optB88-vdW//r²SCAN+rVV10 gives the reaction C8H11O3Si* + H2O → C8H12O3Si + OH* at a full inhibitor layer of trimethoxy(phenyl)silane (bound by SiPh(OMe)3 + H* → SiC8H11O2* + CH4O; 2.5 per nm²) on amorphous HfO₂ surface with an OH density of 6.7 nm⁻² (in-plane cell area 1.19 nm²) (remark: r2SCAN+rVV10 missed its lab check on layers' densities and losses; one patch of a glass that a learned potential made) an E(adsorbed products) − E(separated reactants) of 0.39 eV, a reaction energy from the separated reactants to the separated products of 1.20 eV and a desorption energy of the gaseous by-product of 0.81 eV.